Calculated properties

Y diffusion in bulk Rh | RPBE (remark: the same calculation in r2SCAN missed its lab check) | Em(Y_Rh–V_Rh): 1.66 eV